Simulation summary

| Crystal | Case | Functional | Remark | log10 of the reverse reaction rate per site in s⁻¹ at unit coverages and 300 °C |
|---|---|---|---|---|
| the reaction Mo(C2H5)F5* → Mo(C2H4)F5* + H* on Mo(110) | - | harmonic transition-state theory on optB88-vdW//rev-vdW-DF2 | the same calculation in rev-vdW-DF2 missed its lab check on barriers; only an estimate, as no saddle converged; a reactant or product has no intact minimum | 5.9 |
| CH₃CHCH₂* dissociation to CH₂CHCH₂* + H* on CO/Rh(111) with 9.9 CO species/nm² | surface cell area 1.01 nm² | harmonic transition-state theory on RPBE//rev-vdW-DF2 | - | 8.8 |
| reaction Ru(CH2CHCH2)(CH2CCH2)(cod)* → Ru(CH2CHCH2)(cod)* + CH2CCH2* on Ru(0001) | cod: 1,5-cyclooctadiene | harmonic transition-state theory on r²SCAN+rVV10//rev-vdW-DF2 | the same calculation in rev-vdW-DF2 missed its lab check on barriers; the barrier may be far too high, as the path may not begin at the reactant's lowest pose | 3.4 |
| SiFCH₃(a) → SiCH₃(a) + F(a) on the Si-terminated (112) face of the tetragonal polymorph of MoSi₂ | - | harmonic transition-state theory on rev-vdW-DF2 | this method missed its lab check on barriers; the surface itself rearranges; a lower minimum than the products' lies just after the saddle | 3.8 |
| the reaction Pt(MeCp)(CH3)2* → Pt(CH3)2* + (MeCp)* on Si-terminated PtSi(011) (axes b < a < c) | - | harmonic transition-state theory on r²SCAN+rVV10//rev-vdW-DF2 | the same calculation in rev-vdW-DF2 missed its lab check on barriers; a pose with a barely broken bond is lower; the barrier may be far too high, as the path may not begin at the reactant's lowest pose | -0.7 |
| reaction Cl2* → 2 Cl* on Si-terminated C49-TiSi2(021) (axes a < c < b) | - | harmonic transition-state theory on r²SCAN+rVV10//rev-vdW-DF2 | the same calculation in rev-vdW-DF2 missed its lab check on barriers; no saddle, as the path falls straight to the products; a reactant or product has no intact minimum | -23.1 |
| reaction HCl* + O* → OH* + Cl* on Al-terminated γ-TiAl(110) | - | harmonic transition-state theory on optB88-vdW//rev-vdW-DF2 | the same calculation in rev-vdW-DF2 missed its lab check on barriers; a lower minimum than the products' lies just after the saddle | 10.6 |